With r²SCAN, we obtain for Mo substituting for Ni at the (110) twin boundary in MnP-type NiSi (1.47 solute atoms per nm²) (remark: not checked against measurements) a segregation energy relative to the equivalent site in bulk NiSi (negative if bound), most stable site of -0.42 eV.